First-principles data

Task: estimate the HSE result for a (112̄0)-oriented surface of magnesium lanthanum manganese oxide MgLa₂MnO₆ (space group R3̄) (5.5 Å film).
Answer: calculated band gap 2.95 eV

Q: What does MN15 give for WSiGe (space group P3₂12)?
A: The calculated band gap is 1.65 eV.

Task: estimate the r2SCAN+rVV10 result for a (0 0 1)-oriented surface of FeSeS (space group P2₁3) (5.5 Å film).
Answer: calculated band gap 0.82 eV

Task: estimate the HISS result for the strontium copper oxide Sr₂Cu₃O₅ (space group Cmmm).
Answer: calculated band gap 0.00 eV

Q: What does HSE give for a (1 1 0)-oriented surface of niobium chromium ruthenium nitride Nb₂CrRuN₂ (space group P4mm) (4.3 Å film)?
A: The calculated band gap is 0.00 eV.

Q: What does GGA-PBEsol give for a (1 0 0)-oriented surface of yttrium zirconium germanide YZrGe (space group P4/nmm) (12.4 Å film)?
A: The calculated band gap is 0.00 eV.

Q: What does HSE give for the mercury tin selenide HgSnSe (space group P3m1)?
A: The calculated band gap is 0.39 eV.

Q: What does r2SCAN+D3(BJ) give for TiSnSSe₃ (space group Pm)?
A: The calculated band gap is 0.00 eV.

Task: estimate the HSE result for the nickel hafnium arsenide NiHfAs₂ (space group Pnma).
Answer: calculated band gap 0.00 eV

Q: What does HISS give for a 2D sheet of copper tin chloride Cu₂SnCl₆ (space group R3) (4 layers)?
A: The calculated band gap is 2.89 eV.

Q: What does HSE give for a (112̄0)-oriented surface of copper aluminum selenide CuAlSe₂ (space group R3m) (7.9 Å film)?
A: The calculated band gap is 2.03 eV.
Measurements on bulk CuAlSe2 (chalcopyrite, I-42d) find a band gap of 2.67 eV (298 K).

Q: What does GGA-PBEsol give for BaSrMgGa₂As₄ (space group Cm)?
A: The calculated band gap is 0.00 eV.

Task: estimate the r²SCAN result for CsRbCd₈P₄Bi₂ (space group C2/m).
Answer: calculated band gap 0.00 eV

Q: What does HSEsol+SOC give for Ag8SbAs2 (space group C2/m)?
A: The calculated band gap is 0.00 eV.

Task: estimate the r2SCAN+D3(BJ) result for a (1 0 0)-oriented surface of Mg₂ScZn intermetallic (space group I4/mmm) (11.3 Å film).
Answer: calculated band gap 0.00 eV

Task: estimate the M06 result for Au3TaSe3S (space group R3m).
Answer: calculated band gap 1.95 eV

Q: What does HSE give for a (0 0 1)-oriented surface of Mo₂BC (space group Cmcm) (9.1 Å film)?
A: The calculated band gap is 0.00 eV.
When bulk Mo2BC (Cmcm) is measured, the band gap is 0 eV (a metal, no gap).

Task: estimate the HISS result for a (101̄0)-oriented surface of Ti₃Mo₃Al₂ intermetallic (space group R32) (10.2 Å film).
Answer: calculated band gap 0.00 eV

Q: What does PBEsol+DMFT give for the (10-10) surface of Ca3RhIn3Ge2 (space group P-62m) (6.3 Å film)?
A: The calculated band gap is 0.00 eV.

Q: What does rev-vdW-DF2 give for a (1 0 0)-oriented surface of Nb₂W₈Mo intermetallic (space group C2/m) (15.6 Å film)?
A: The calculated band gap is 0.00 eV.

Q: What does HSE give for SiGeC₂ (space group P4̄m2)?
A: The calculated band gap is 2.26 eV.

Task: estimate the BEEF-vdW result for the (110) surface of Ti2Ni2GeSi (space group Pmc21) (9.7 Å film).
Answer: calculated band gap 0.00 eV

Task: estimate the HSE result for the (10-10) surface of TaCrN (space group P31m) (8.7 Å film).
Answer: calculated band gap 0.00 eV

Task: estimate the HSE result for a 2D sheet of copper molybdenum selenide Cu₂MoSe₄ (space group P4̄2m) (1 layer).
Answer: calculated band gap 1.67 eV